Simulation summary

Calculations on the dissociation of adsorbed H2 into 2 adsorbed H on Al/Rh-terminated RhAl(110) precovered with Cl at 6.9 atoms/nm² (periodic surface cell of 1.01 square nanometres) with rev-vdW-DF2 (remark: not checked against measurements) yield a reaction energy (each species adsorbed separately) of -0.29 eV.

Calculations on the etch step *InBr2 + Br2(g) → *InBr2-Br + Br (on 1 As), where Br is shared with In (Br2 splitting its Br-Br bond; once the site has reacted with 2 Br2) on bare InAs(110) (1.57 nm² cell) with RPBE//r2SCAN+rVV10 (remark: not checked against measurements) yield a reaction energy (from the separated reactants to the product) of -2.05 eV.

With optB88-vdW//rev-vdW-DF2, we obtain for the reaction Ta(CH3O)4(NH2)* → Ta(CH3O)4(NH)* + H* on N-terminated ε-TaN(10-11) (remark: this method puts whole depositions too far uphill; a bond is so stretched that an adsorbate may be little more than its pieces) a reaction energy (each species adsorbed separately) of -1.03 eV.

With RPBE//rev-vdW-DF2, we obtain for the dissociation of adsorbed PF3 into adsorbed PF2 and F on Ni/Si-terminated NiSi(010) (b < a < c setting) (remark: not checked against measurements) a reaction energy (each species adsorbed separately) of -0.96 eV.

Calculations on the elementary step SiH2Cl2(ads) → SiHCl2(ads) + H(ads) on CH2CHCH2-precovered (2.9 nm⁻²) δ-Ni2Si(100) with Ni termination, indexed in the b < a < c setting (periodic surface cell of 1.05 square nanometres) with r2SCAN+rVV10//rev-vdW-DF2 (remark: not checked against measurements; the layer rearranges into a higher form than its reference, and a lower one may exist) yield a reaction energy (each species adsorbed separately) of 0.01 eV.

With rev-vdW-DF2, we obtain for the reaction CoCp2* + H* → Co(Cp)* + CpH* on Co(0001) (remark: this method puts whole depositions too far uphill) a reaction energy (each species adsorbed separately) of -0.97 eV.

Calculations on the reaction Si2H6(g) → SiH3* + SiH3* (dissociative adsorption; SiH3 goes to the P atom and SiH3 to the In atom) at the two atoms of one dimer (bare In and bare P) on clean InP(001)-2×4 with mixed dimers (2.77 nm² cell) with HSE06-D3(BJ)//r2SCAN+rVV10 (remark: not checked against measurements) yield a reaction energy (from the separated reactants to the product, at the best site found) of -1.35 eV.

Calculations on the reaction H2O* + Cl* → HCl* + OH* on Al-terminated D023-ZrAl3(110) with rev-vdW-DF2 (remark: not checked against measurements) yield a reaction energy (each species adsorbed separately) of 0.48 eV.

With r2SCAN+rVV10//rev-vdW-DF2, we obtain for O2(ads) → 2 O(ads) on acac-covered Rh(211) (1.7 ligands nm⁻²) (1.78 nm² cell, acac: acetylacetonate) (remark: not checked against measurements; an adsorbed state may be short-lived; the slab's lower magnetic state isn't used) a reaction energy (each species adsorbed separately) of -2.59 eV.

Calculations on H loss from cyclo[CH2CH2CH2CH2CH2]* to the surface, giving cyclo[CH2CH2CH2CH2CH]* + H*, on Si/Ti-terminated Ti5Si3(0001) with RPBE//rev-vdW-DF2 (remark: not checked against measurements; the program warned about an electronic state) yield a reaction energy (each species adsorbed separately) of -1.78 eV.

Calculations on the SiH2Cl2* → SiH2Cl* + Cl* step on CsCl-type RuSi(110) with Ru/Si termination and a tmm precoverage of 2.1 nm⁻² (0.97 nm² cell, tmm: trimethylenemethane) with RPBE//rev-vdW-DF2 (remark: not checked against measurements; the surface itself rearranges; the layer rearranges into a higher form than its reference, and a lower one may exist; an adsorbed state may be short-lived; it may split as it lands) yield a reaction energy (each species adsorbed separately) of -0.66 eV.

Calculations on the dissociation of adsorbed Al(N(CH3)2)2F into adsorbed Al(N(CH3)2)F and N(CH3)2 on Al-terminated Ni2Al3(10-11) with rev-vdW-DF2 (remark: this method puts whole depositions too far uphill) yield a reaction energy (each species adsorbed separately) of 0.27 eV.

Calculations on CH3OH* → CH3O* + H* on Cp-precovered Ir(211) (1.6 Cp/nm²) (periodic surface cell of 1.82 square nanometres) with optB88-vdW//rev-vdW-DF2 (remark: not checked against measurements) yield a reaction energy (each species adsorbed separately) of -0.73 eV.

Calculations on the reaction Ga (adatom) + Si (top layer) → Ga (top layer) + Si (adatom) (an adatom's exchange into the top layer) on biaxially strained (−1.5%) clean Si(001)-(2×1) (2.29 nm² simulation cell) with r2SCAN+rVV10 (remark: not checked against measurements) yield a reaction energy of 0.59 eV.

With r2SCAN+rVV10, we obtain for the reaction O-H* + O-ZnCl* → (O)2Zn* + HCl (later ligand exchange; following O-H* + ZnCl2 → O-ZnCl* + HCl; the grafted Zn is bonded to one O and one OH of the surface) on amorphous SiO2 with a surface OH concentration of 4.1 per nm² (1.45 nm² simulation cell) (remark: not checked against measurements; may be largely strain; one patch of a glass that a learned potential made) a reaction energy (to the separated products) of 1.97 eV, a reaction energy (to the adsorbed products, before desorption) of 1.36 eV and a desorption energy of the gaseous product of 0.61 eV.

Calculations on cleavage of the ring–SiH3 bond in cyclo[CH(SiH3)CHCHCHCH]*, giving (Cp)* and SiH3*, on the (110) face of the tetragonal phase of MoSi2 terminated by Mo/Si with r2SCAN+rVV10//rev-vdW-DF2 (remark: not checked against measurements) yield a reaction energy (each species adsorbed separately) of 0.35 eV.